Task: estimate the r2SCAN meta-GGA result for monoclinic As2 Nb1 P2 W1 (Cm).
Answer: W-site bond length averaged over the 11 nearest neighbours 2.772 Å